Mg5HgO6 in C2/m
functional: r2SCAN meta-GGA
hole mass (harmonic mean over directions): 1.173 m_e

MoTlOCl4 in C2, +2% uniaxial strain along [001]
functional: HSE06 hybrid DFT
largest spin moment on one atom: 0.862 μB

monoclinic Hf2Ag2ZnF14 in C2/m
functional: SevenNet-l3i5 (machine-learned potential)
remark: without LO-TO splitting
top optical phonon: 595 cm⁻¹

monoclinic BiAs2InSe2Te4 in Pm, under biaxial strain of +3% in the (001) plane, other dimensions fixed
functional: r2SCAN+rVV10
mean distance to the nearest neighbour: 2.789 Å
shortest distance from Bi to its first shell of neighbours: 2.982 Å
longest distance from Bi to its first shell of neighbours: 3.296 Å

triclinic C8H20Cu2I2N4S4 in P-1, (010) plane strained biaxially by +1.5%
functional: HSE06+D3
calculated band gap: 3.3 eV

triclinic C6H5IN2 in P-1
functional: DFT-LDA
remark: doubtful: it includes the strain energy of another functional's geometry
energy of formation: -0.1 eV per atom

tetragonal Cd2SnGeAs4 in I-42m, +4.5% [110]/[001] shear strain
functional: DFT-LDA
density of states within about 0.2 eV of the Fermi level: 0.124 states/eV per atom

Co6HfTiNbSi6 in Fmm2
functional: DFT (PBEsol)
volume: 13 Å³ per atom

triclinic C4H10N4O2 in P-1, at a pressure of 1 GPa
functional: DFT-LDA
remark: doubtful: the cells may differ in a second way, such as a distortion that only some of them made, so their differences needn't come from the stated change
hole mass (harmonic mean over directions): 7.804 m_e

orthorhombic Y2Fe2In in Cmmm, (010) plane strained biaxially by +0.8%
functional: r2SCAN meta-GGA
density of states within about 0.2 eV of the Fermi level: 0.797 states/eV per atom
energy relative to the unstrained cell: 1.178 meV/atom
mean in-plane stress, positive in tension: 1.137 GPa

trigonal ScY6GaN8 in P3m1
functional: HSE06 hybrid DFT
remark: doubtful
mean electron mass: 0.51 electron masses

hexagonal MgPtO3 in P6_322
functional: r2SCAN+D3(BJ)
calculated band gap: 2.1 eV

orthorhombic NiCuIr in Imma, at a pressure of 4.5 GPa
functional: DFT (PBEsol)
volume: 12 Å³ per atom

orthorhombic MgLuCu2 in Cmcm
functional: r2SCAN meta-GGA
density: 7.352 g/cm³
mean distance to the nearest neighbour: 2.666 Å
lattice constant a: 3.537 Å
lattice constant b: 12.65 Å
lattice constant c: 6.590 Å
shortest distance from Cu to another atom: 2.551 Å

tetragonal Rh2CoBi in I4/mmm, parallel spins
functional: r2SCAN meta-GGA
density of states within about 0.4 eV of the Fermi level: 0.391 states/eV per atom
spin polarisation near the Fermi level: -0.35 %
largest spin moment on one atom: 2.033 μB

Ag5Zn3 in P4/mmm
functional: PET-MAD-S 1.6 (machine-learned potential)
energy of formation: 0.0 eV per atom

tetragonal KYNb2O6 in I-42m
functional: DFT (PBEsol)
volume: 12 Å³ per atom

monoclinic ScAl2BN4 in P2/m
functional: HSE06 hybrid DFT
mean distance from the Sc site to its 6 nearest neighbours: 2.148 Å

monoclinic LiMnS2 in C2/m, at a pressure of 6 GPa
functional: PET-OMat-S (machine-learned potential)
volume: 14 Å³ per atom

monoclinic YScO4 in Cm, (001) plane strained biaxially by +1%
functional: r2SCAN meta-GGA
hole mass (harmonic mean over directions): 1.853 m_e
energy relative to the unstrained cell: 1.728 meV/atom
mean in-plane stress, positive in tension: 2.580 GPa

triclinic Cr4SbP7 in P1
functional: mTASK
density of states within about 0.4 eV of the Fermi level: 0.345 states/eV per atom

C26H12Br4FeO2S12 in C2/c, +1% biaxial strain in the (001) plane
functional: r2SCAN meta-GGA
density of states within about 0.4 eV of the Fermi level: 0.082 states/eV per atom
spin polarisation near the Fermi level: -25.50 %
largest spin moment on one atom: 3.844 μB

monoclinic Cd4ZnHgSe5Te in Cm, [001] axis strained uniaxially by +1.5%
functional: Stillinger-Weber (force field)
energy relative to the unstrained cell: 1.317 meV/atom
uniaxial stress, positive in tension: 1.015 GPa

monoclinic Pd4PtSe in C2/m
functional: WC
remark: doubtful: it includes the strain energy of another functional's geometry
energy of formation: 0.0 eV per atom